Compound  Space group  System  observed  Method  Result
TiZrPb2O6  P4/mmm, No. 123  -  -  DFT (PBEsol)  D_calc 8.231 g/cc; average nearest-neighbor distance 2.148 angstrom; cell parameter a 5.682 angstrom; cell parameter along the c axis 4.059 angstrom; mean Pb-site bond distance (CN = 12) 2.851 angstrom
Pt2Si3  P63/mmc, No. 194  (0001) biaxial strain, ε = +0.8%  -  LAK  density of states within about 0.2 eV of the Fermi energy 0.256 states/eV per atom
SnTiBa2O6  P4/mmm, No. 123  (001) biaxial strain, ε = +1%  -  rigid-ion Morse (force field)  ΔE vs. the undeformed cell 2.059 meV per atom; average in-plane stress (tensile positive) 2.418 GPa
SnZrO4  Cmmm, No. 65  -  -  hybrid DFT (HSE06)  calculated lowest direct bandgap 3.869 eV
rocksalt HfC  -  -  shear modulus = 193 GPa (polycrystal, 298 K, C/Hf 0.967, adjusted to zero porosity), Young's modulus = 424.4 GPa (NaCl type, 298 K, sample density 11.94 g/cm3, not fully dense), C11 = 500 GPa (B1 NaCl, 298 K), C12 = 114 GPa (B1 NaCl, 298 K), C44 = 180 GPa (B1 NaCl, 298 K)  DFT (LDA)  density of states within about 0.2 eV of the Fermi energy 0.144 states/eV per atom; Voigt–Reuss–Hill shear modulus 197.4 GPa; E_VRH 475.6 GPa; elastic stiffness coefficient c11 580.9 GPa; elastic stiffness coefficient c12 111.7 GPa; elastic stiffness coefficient c44 175.9 GPa
Mg4TeO7  F-43m  -  -  DFT (PBEsol)  average electron effective mass 0.29 m_e
ordered AlTe0.5Se0.5  P63mc, No. 186  -  -  GW (G0W0@PBE)  calculated lowest direct bandgap 2.272 eV
ordered Ge0.5Si0.5S2  I-4, No. 82  -  -  hybrid DFT (HSE06)  calculated lowest direct bandgap 3.650 eV
AsNbSe4  -  free-standing 2D crystal  -  DFT (PBEsol)  average nearest-neighbor distance 2.527 angstrom; distance between the outermost atomic planes 3.416 angstrom; cell parameter a 3.454 angstrom; b-axis lattice constant 6.324 angstrom; average first-shell bond length around the Se site 2.585 angstrom
TaAl  P4/mmm  -  TaAl (phase not stated): band gap = 0 eV (metallic, no gap)  DFT (PBE)  calculated VBM–CBM gap 0.00 eV
ZrSi2N4  I-42d, No. 122  -  -  DFT (PBE)  volume 10.7 A^3/atom
Al2Ir  I4/mmm, No. 139  -  -  DFT (r2SCAN)  volume 14.1 A^3/atom